compound & space group & system & theory & density of states within about 0.4 eV of the Fermi level [states/eV per atom] \\
\hline
Sn3GeSe8 & C2/m & neutral Sn vacancy (site 1 of 2), 24-atom cell & PBE+D3(BJ) & 0.260 \\